* tantalum (Ta) (P4$_2$/mnm, no. 136), hydrogen interstitial defect ($\mathrm{H_{i}}$), p(H$_2$) = 1 bar, compound formation neglected: r2SCAN (remark: beyond the dilute limit, so only a formal value) log10 of the solubility in H atoms per host atom (100 °C) 4.1, log10 of the solubility in H atoms per host atom (400 °C) 0.5, log10 of the solubility in H atoms per host atom (800 °C) -1.1